DFT results

At the ωB97X-D3(BJ) level, gaseous Y(NH2)(OEt)2 (name: amidodiethoxoyttrium) shows an Y–N distance of 2.161 angstrom, a centre-to-ligand Y–O distance of 2.037 angstrom, a N–Y–O angle of 117 ° and an O–Y–O interatomic angle of 125 °.
According to ωB97X-D3(BJ), the vapor-phase conversion of YCl$_{3}$ to Y(N(CH$_{3}$)$_{2}$)Cl$_{2}$ by protonolysis with HN(CH$_{3}$)$_{2}$ (byproduct HCl) has a newly formed Y–N bond distance in product 1 of 2.09 angstrom, a Mayer bond order of the new Y-N bond in the first product of 1.00, a q$_{Hirshfeld}$(Y) in product 1 of 0.85 e, an interatomic distance R(H-Cl) of the newly created bond in the second product of 1.28 angstrom and a Mayer bond order (MBO) of the newly formed H–Cl bond in the second product of 0.99.